First-principles data

We ran r2SCAN+D3(BJ) on HfSnS4 (P2/m) and found that its highest zone-centre vibration of the computed cell is 339.2 cm⁻¹ and its energy of mixing from HfS2 and SnS2 in the P-3m1 structure is 59.96 meV/atom.
We ran PBE+D3(BJ) on AlInPAs (P3m1, #156) and found that its calculated band gap is 0.86 eV.
When MoSi3C4 (P-43m) is calculated with DFT (PBEsol) (remark: not the ground state; doubtful), the magnetic moment is 0.13 μB per atom.
We ran DFT-LDA on FeCoTe2 (P-4m2) (remark: without LO-TO splitting) and found that its highest zone-center phonon is 309 cm⁻¹.
When a sheet of ordered Sn0.5Ge0.5Se is calculated with hybrid DFT (HSE06) (remark: doubtful), the ionization energy is 4.42 eV.
When the (11-20) B2NP surface (R3m, #160) (8.7-Å-thick slab) is calculated with rVV10 (remark: doubtful: it includes the strain energy of another functional's geometry), the surface energy is 0.60 J/m².
We ran DFT-LDA on the (001) SnNiAu surface (I4/mmm, #139) (6.3-Å-thick slab) and found that its work function is 4.71 eV.
When AgCu3 (P4/mmm, #123) (biaxially strained by -2% in the (001) plane) is calculated with DFT (PBEsol), the density of states within about 0.4 eV of the Fermi level is 0.286 states/eV per atom.